First-principles data

Calculations on CrTi2O5 (space group P-1) with r2SCAN+U yield a maximum spin moment within an atomic sphere of 2.44 μB and an energy change from the most favourable altermagnetic order to the most favourable competing order of -55 meV per magnetic atom.

Calculations on Zr2TiNiPd3As4 (space group Pm) with r2SCAN yield a 4d-projected electron count per Pd site in the occupied bands of 9.2, an E_F-referenced center of mass of the occupied Pd 4d partial DOS of -3.85 eV, a 4s-projected electron count per As site in the occupied bands of 1.6, an E_F-referenced center of mass of the occupied As 4s partial DOS of -12.10 eV, a 4p-projected electron count per As site in the occupied bands of 3.8 and an E_F-referenced center of mass of the occupied As 4p partial DOS of -4.19 eV.

Calculations on orthorhombic francium iron selenide (Fr2FeSe2) (space group Ibam) with r2SCAN+rVV10 yield a density of states effective mass for electrons of 2.5 m_e, a 300 K effective density of conduction-band states N_C of 1e+20 cm⁻³, an energy difference from the first conduction band to the next with the same spin of 0.03 eV, an exchange splitting between the conduction band minima of the two spin channels of 0.15 eV, a hole effective mass of 16 m_e and a density-of-states mass m_d* for holes of 7.6 m_e.

Calculations on triclinic Mn3Fe2Ti(PO4)6 (space group P1) with r2SCAN+U yield a 3d-projected electron count per Mn site in the occupied bands of 4.8, a normalized first moment of the occupied Mn 3d projected density of states about the VBM of -4.45 eV, a 3d-projected electron count per Fe site in the occupied bands of 6.1, a normalized first moment of the occupied Fe 3d projected density of states about the VBM of -3.25 eV, a 3d-projected electron count per Ti site in the occupied bands of 1.9 and a normalized first moment of the occupied Ti 3d projected density of states about the VBM of -5.18 eV.

With r2SCAN, we obtain for tetragonal LaNiRhGaP (space group P4/nmm) a Ni–P nearest-neighbor distance of 2.35 Å, a Rh–P nearest-neighbor distance of 2.42 Å, a Rh–Ga nearest-neighbor distance of 2.53 Å and a La–Ni nearest-neighbor distance of 3.11 Å.

Calculations on tetragonal intermetallic YRh2Zn (space group P4/mmm) with r2SCAN yield a ΔH_f of -0.68 eV/atom.

Calculations on Cs3PdO2 (space group Pnnm) with HSE06 yield a maximum absolute site-projected moment within Pd spheres of 0.50 μB and a maximum absolute site-projected moment within O spheres of 0.21 μB.

Calculations on rhombohedral intermetallic Sc2Zn15In2 (space group R-3m) with r2SCAN yield a d_NN(Zn–Zn) of 2.47 Å, a Zn–In nearest-neighbor distance of 2.71 Å and a Sc–Zn nearest-neighbor distance of 3.07 Å.